| Crystal | Symmetry | measured | Method | Formation enthalpy [eV/atom] |
|---|---|---|---|---|
| CdZnTeSe | No. 160 | - | r2SCAN+rVV10 | -0.6 |
| Bi₂CrGeO₈ | No. 11 | - | r2SCAN | -1.6 |
| HfTaMo₂C₄ | No. 58 | - | r2SCAN | -0.5 |
| HfOS | No. 198 | - | r2SCAN | -2.8 |
| Cu₂CdSi₃Se₈ | No. 82 | - | r2SCAN | -0.4 |
| BaTiO₃ | No. 62 | BaTiO3 (P4mm): formation enthalpy -1659.8 kJ/mol (298 K) | r2SCAN | -3.3 |
| In2SiF6 | Fm-3m | - | r2SCAN+rVV10 | -2.8 |
| SrCaN | No. 156 | - | vdW-DF-cx | -0.8 |
| pyrite-type PtO₂ | - | PtO2 (phase not stated): formation enthalpy -133.98 kJ/mol (298 K) | r2SCAN | -0.6 |
| Rb7BaSbTe3 | Immm | - | r2SCAN+rVV10 | -1.1 |
| Sn₂W₈Se₁₁S₁₂ | No. 147 | - | r2SCAN+rVV10 | -0.7 |
| BeMoO₄ | No. 82 | - | r2SCANh | -2.3 |
| Rh4Pd2Be5 | I4/mmm | - | r2SCAN | -0.6 |
| TiNiCu₂ | No. 59 | - | r2SCAN | -0.2 |
| InSbO₂F₄ | No. 14 | - | r2SCAN+rVV10 | -2.2 |
| ZnInAsTe | No. 160 | - | r2SCANh | -0.5 |